Simulation summary

formula; case; method; remark; result
As_2O≡Ga• centre near the interface of Al2O3 on Ga-terminated GaAs(001); 0.8 Å into the GaAs from interface 1, the upper cation-terminated (001) face of GaAs against Al2O3, total charge +1, reaction: Ga-H + H in a bond of the channel → bare Ga + H2; HISS; "one path at one site in one model; the bonds that change differ from those named; the reactants have a lower arrangement; not checked against measurements"; energy of the initial configuration referenced to the lone neutral dangling bond, a free H2 molecule and a hole at the GaAs VBM -0.96 eV
unsaturated bond on a Ga atom bonded to three As atoms, close to the interface of HfO2 on GaAs(110); 1.0 Å into the GaAs from interface 2, the lower (110) face of GaAs against HfO2, total charge +1, reaction: Ga-H + H in a bond of the channel → bare Ga + H2; r2SCAN; "one path at one site in one model; the bonds that change differ from those named; not checked against measurements"; "energy of the initial configuration referenced to the lone neutral dangling bond, a free H2 molecule and a hole at the GaAs VBM -0.98 eV; energy of the transition state measured from the separated neutral dangling bond, H2 gas molecule and hole at the top of the GaAs valence band 0.01 eV; final-state energy relative to the isolated neutral dangling bond, gas-phase H2 and a hole at the GaAs VBM -0.65 eV"